First-principles data

Within r2SCAN, Zn<sub>6</sub>AgRh<sub>5</sub> (Immm) (remark: metallic, and in good metals electrons carry most of the heat) is found to have a bulk-to-shear modulus ratio of 2.43, a compressional wave velocity of 5.18 km s⁻¹, a sound velocity v<sub>T</sub> (shear mode) of 2.67 km s⁻¹, an average sound velocity of 2.99 km s⁻¹, a Debye temperature θ<sub>D</sub> of 373 K and a minimal lattice thermal conductivity (k<sub>min</sub>) of 1.0 W/m-K. Within r2SCAN+rVV10, BiY<sub>3</sub>Te<sub>2</sub> (Immm) (remark: metallic, and in good metals electrons carry most of the heat) is found to have a bulk-to-shear modulus ratio of 2.01, a compressional wave velocity of 4.00 km s⁻¹, a sound velocity v<sub>T</sub> (shear mode) of 2.19 km s⁻¹, an average sound velocity of 2.44 km s⁻¹, a Debye temperature θ<sub>D</sub> of 234 K and a minimal lattice thermal conductivity (k<sub>min</sub>) of 0.49 W/m-K.